{"compound": "MgHgZnS3", "space_group": "P3m1", "method": "MACE-MPA-0 (machine-learned potential)", "lowest optical phonon frequency at Γ (imaginary shown as negative) [1/cm]": 35.86}
{"compound": "RhPtAl2", "space_group": "P4/mmm", "method": "PET-MAD-S 1.6 (machine-learned potential)", "lowest optical phonon frequency at Γ (imaginary shown as negative) [1/cm]": 102.2}
{"compound": "Hf2ZrNbSe8", "space_group": "P-4m2", "method": "MACE-MPA-0 (machine-learned potential)", "lowest optical phonon frequency at Γ (imaginary shown as negative) [1/cm]": -34.42}
{"compound": "ordered W0.5Mo0.5N", "space_group": "P3m1", "method": "PBEsol", "lowest optical phonon frequency at Γ (imaginary shown as negative) [1/cm]": 93.26}
{"compound": "Nowotny–Juza lithium zinc phosphide", "method": "vdW-DF-C09", "lowest optical phonon frequency at Γ (imaginary shown as negative) [1/cm]": 236.1}
{"compound": "ordered In0.5Al0.5N", "space_group": "P3m1", "system": "+2.25% strain applied along the [1-100] axis", "method": "PBEsol", "lowest optical phonon frequency at Γ (imaginary shown as negative) [1/cm]": 142.6}
{"compound": "tetragonal bismuthyl chloride", "system": "at 2 gigapascals", "method": "PET-OMat-S+D3(BJ) (machine-learned potential)", "lowest optical phonon frequency at Γ (imaginary shown as negative) [1/cm]": 76.06}
{"compound": "W2SeTe3", "space_group": "P3m1", "system": "at 4.5 GPa", "method": "PBE+D3(BJ)", "lowest optical phonon frequency at Γ (imaginary shown as negative) [1/cm]": 38.04}
{"compound": "marcasite-type ruthenium diantimonide", "method": "PET-OMat-S+D3(BJ) (machine-learned potential)", "lowest optical phonon frequency at Γ (imaginary shown as negative) [1/cm]": 88.88}
{"compound": "NaLiBi2O6", "space_group": "R3", "system": "on the lattice of NaLiNb2O6", "method": "MACE-MPA-0 (machine-learned potential)", "lowest optical phonon frequency at Γ (imaginary shown as negative) [1/cm]": 140.4}
{"compound": "AcH2", "space_group": "Fm-3m", "method": "SevenNet-l3i5 (machine-learned potential)", "lowest optical phonon frequency at Γ (imaginary shown as negative) [1/cm]": 703.7}
{"compound": "K4CdAs2", "space_group": "R-3m", "method": "PET-MAD-S 1.6+D3(BJ) (machine-learned potential)", "lowest optical phonon frequency at Γ (imaginary shown as negative) [1/cm]": 35.53}